Simulation summary

We ran r2SCAN meta-GGA on Th3Si4 (Immm) and found that its net spin moment is 0.00 μ_B/atom.
Experimentally, AgAlS2 (chalcopyrite, I-42d) has a band gap of 3.13 eV. When silver aluminum sulfide (AgAlS2) (P-4m2, tetragonal) is calculated with HSE06 hybrid DFT, the theoretical bandgap is 2.74 eV.
We ran r2SCAN meta-GGA on rhodium phosphide (RhP3) (R-3c, rhombohedral) and found that its volume is 16.4 Å^3/atom.
When TeO2Cl2 (Cmce) is calculated with r2SCAN+D4, the electric field gradient Vzz at the Cl site is 32.12 10²¹ V/m², the Cl quadrupolar asymmetry parameter ηQ is 0.00, the pure quadrupole resonance frequency of ³⁵Cl is 31.73 MHz and the ³⁵Cl NQCC is 63.46 MHz.